DFT results

AlN(10-10) with one OH on each top Al and one H on each top N, recoil ejection of Al(OH) from the surface, COM kick to Al(OH) along the outward normal, E_recoil = 15.55 eV, 3 Al-N bonds to slab, group's Al at depth 2.16 Å from topmost atom, A_cell = 0.93 nm², T = 0 K, one run by r²SCAN molecular dynamics => Al(OH) height at 79.76 fs relative to its initial position 3.51 Å, Al(OH) height at 104.53 fs relative to its initial position 4.01 Å